Computed values

| Crystal | Case | Functional | Remark | Result |
|---|---|---|---|---|
| F-terminated monoclinic HfO2(001) (7.6 bridging F/nm²) | Si atom (bonded to 2 N and 2 C) of intact adsorbed SiMe2(NMe2)2, surface concentration Γ = 0.95 nm⁻² | r2SCAN ΔSCF on r2SCAN+rVV10 geometries | not checked against measurements; one of several forms of this termination; the surface is metastable, as it has a lower form | ΔE_b(Si 2p3/2) vs. gas-phase (CH3)2Si[N(CH3)2]2 (Si bonded to 2 N and 2 C) 0.73 eV; initial-state part of the Si 2p3/2 shift (relative to Si bonded to 2 N and 2 C in gaseous SiMe2(NMe2)2) 1.70 eV; final-state (screening) part of the Si 2p3/2 shift (relative to Si bonded to 2 N and 2 C in gaseous SiMe2(NMe2)2) -0.97 eV |
| bare β-Si3N4(0001) | Si atom (bonded to 4 C) of intact adsorbed SiMe4, coverage 0.67 per nm² | PBEsol ΔSCF on r2SCAN+rVV10 geometries | not checked against measurements; the surface is metastable, as it has a lower form; at best metastable, as a reacted form is lower | core-level Si 2p3/2 binding-energy shift (relative to Si bonded to 4 C in gaseous SiMe4) 0.89 eV |
| α-cristobalite SiO2(101) with 4.9 single silanols per nm² | Si atom (in H3O2Si; bonded to 2 H and O, and to O of the surface) of the adsorbed product of the step O-SiH3* + H2O2 → O-SiH2(OOH)* + H2 (earlier: SiH3(NiPr2) binds at O-H and loses NiPr2 as HNiPr2), coverage 0.61 per nm² | r2SCAN ΔSCF on r2SCAN+rVV10 geometries | not checked against measurements; the product may have lower forms | Si 2p3/2 XPS chemical shift vs. the Si atom bonded to 3 H and N in the free SiH3(NiPr2) molecule 1.39 eV; ΔE_i of the Si 2p3/2 level w.r.t. Si bonded to 3 H and N in gaseous SiH3(NiPr2) 1.62 eV; ΔE_FS(Si 2p3/2) vs. Si(3 H, N) in SiH3(NiPr2)(g) -0.23 eV |
| amorphous InGaZnO4 with 6.9 OH groups/nm² | Si atom (in C4H11O3Si; bonded to 3 O, and to O of the surface) of the adsorbed product of the step O-Si(OEt)3* + H2O → O-Si(OH)(OEt)2* + EtOH (earlier: Si(OEt)4 binds at O-H and loses OEt as EtOH), surface concentration Γ = 0.86 nm⁻² | PBEsol ΔSCF on r2SCAN+rVV10 geometries | not checked against measurements; one small patch, and a learned potential made the glass; the surface is metastable, as it has a lower form; the product may have lower forms | core-level Si 2p3/2 binding-energy shift (relative to Si bonded to 4 O in gaseous Si(OEt)4) -1.12 eV |
| pristine Pd(111) | Si atom (in Cl2Si; bonded to 2 Cl, and to 3 Pd of the surface) of reacted SiH2Cl2 (split into Cl2Si (on Pd) and 2 × H (on Pd)), surface concentration Γ = 0.95 nm⁻² | PBEsol ΔSCF on r2SCAN+rVV10 geometries | not checked against measurements; other products may be lower | vacuum-referenced Si 2p3/2 binding-energy shift (work function of the adsorbate-free surface added) vs. gas-phase SiH2Cl2 (Si bonded to 2 H and 2 Cl) -2.70 eV |
| bare TiN(100) | Si atom (bonded to 3 H and N, and to N of the surface) of intact adsorbed SiH3(NMe2), coverage 0.86 per nm² | RPBE ΔSCF on r2SCAN+rVV10 geometries | not checked against measurements | core-level Si 2p3/2 binding-energy shift (relative to Si bonded to 3 H and N in gaseous SiH3(NMe2), after adding the adsorbate-free surface's work function) -2.48 eV |
| OH/H-terminated Si(100)-(2×1) (one of each per dimer, all OH on the same side of the dimer row) | Si atom (in a molecule with no bond to the surface; bonded to O and 3 C) of intact adsorbed SiMe3(OMe), surface concentration Γ = 0.85 nm⁻² | PBEsol ΔSCF on r2SCAN+rVV10 geometries | not checked against measurements; the surface is metastable, as it has a lower form | core-level Si 2p3/2 binding-energy shift (relative to Si bonded to O and 3 C in gaseous SiMe3(OMe)) -0.14 eV |
| α-Al2O3 (0001) (hydroxylated, bridging OH: 15.3 nm⁻²) | Si atom (in a molecule with no bond to the surface; bonded to H and 3 N) of intact adsorbed SiH(NMe2)3, surface concentration Γ = 0.73 nm⁻² | r2SCAN ΔSCF on r2SCAN+rVV10 geometries | not checked against measurements | Si 2p3/2 XPS binding-energy shift relative to Si bonded to H and 3 N in SiH(NMe2)3 vapour -0.81 eV; initial-state part of the Si 2p3/2 shift (relative to Si bonded to H and 3 N in gaseous SiH(NMe2)3) -0.10 eV; final-state (screening) part of the Si 2p3/2 shift (relative to Si bonded to H and 3 N in gaseous SiH(NMe2)3) -0.71 eV |